Computed values

[PBE+D3] CLi (space group Immm), ε_biax = +4.5% in the (001) plane: wavenumber of the lowest-lying optical phonon at the Brillouin zone centre (negative if imaginary) = 263.2 cm^-1
[Stillinger-Weber (force field)] Cd3HgS3Se (space group P3m1): wavenumber of the lowest-lying optical phonon at the Brillouin zone centre (negative if imaginary) = 46.90 cm^-1
[PBE] GaS, sheet, +3% biaxial strain in its plane: wavenumber of the lowest-lying optical phonon at the Brillouin zone centre (negative if imaginary) = 65.60 cm^-1
[PBE] AgBiO2 (space group R-3m), ε_biax = +1% in the (0001) plane: wavenumber of the lowest-lying optical phonon at the Brillouin zone centre (negative if imaginary) = 26.68 cm^-1, average high-frequency dielectric constant = 6.402, n_avg (long-wavelength limit, mean over directions) = 2.530, birefringence (ne − no) = -0.300
[SevenNet-l3i5 (machine-learned potential)] CaF4Pb (space group R-3m): wavenumber of the lowest-lying optical phonon at the Brillouin zone centre (negative if imaginary) = 83.87 cm^-1
[PET-OMat-S+D3(BJ) (machine-learned potential)] rock salt BrNa, ε_biax = -1.2% in the (001) plane: wavenumber of the lowest-lying optical phonon at the Brillouin zone centre (negative if imaginary) = 139.5 cm^-1
[PET-MAD-S 1.6 (machine-learned potential)] GaInSe3 (space group P63/mmc): wavenumber of the lowest-lying optical phonon at the Brillouin zone centre (negative if imaginary) = -132.2 cm^-1
[rigid-ion Morse (force field)] MgZnSiO4 (space group Imma): wavenumber of the lowest-lying optical phonon at the Brillouin zone centre (negative if imaginary) = 154.3 cm^-1
[Tersoff (force field)] GeSi (space group P3m1): wavenumber of the lowest-lying optical phonon at the Brillouin zone centre (negative if imaginary) = 55.81 cm^-1
[PET-OMat-S (machine-learned potential)] NiPtZr2 (space group P4/mmm): wavenumber of the lowest-lying optical phonon at the Brillouin zone centre (negative if imaginary) = 60.42 cm^-1
[SevenNet-0 (machine-learned potential)] ScInN2 (space group P4/mmm), +3% uniaxial strain along [001], other dimensions held: wavenumber of the lowest-lying optical phonon at the Brillouin zone centre (negative if imaginary) = 151.2 cm^-1
[PBEsol] YSc2GaN4 (space group P2/m): wavenumber of the lowest-lying optical phonon at the Brillouin zone centre (negative if imaginary) = -87.81 cm^-1
[MACE-MPA-0 (machine-learned potential)] anti-K2NiF4-type As2Ca4O: wavenumber of the lowest-lying optical phonon at the Brillouin zone centre (negative if imaginary) = 88.18 cm^-1
[LDA] CdMgNa2 (space group P63/mmc), uniaxial strain ε = +1.5% along [1-100]: wavenumber of the lowest-lying optical phonon at the Brillouin zone centre (negative if imaginary) = 39.38 cm^-1
[PET-OMat-S (machine-learned potential)] RuPtPd4Si6 (space group I-42m): wavenumber of the lowest-lying optical phonon at the Brillouin zone centre (negative if imaginary) = -101.5 cm^-1
[r2SCAN+rVV10] HfSiS (space group P4/nmm), on the lattice of HfSiSe: wavenumber of the lowest-lying optical phonon at the Brillouin zone centre (negative if imaginary) = 92.25 cm^-1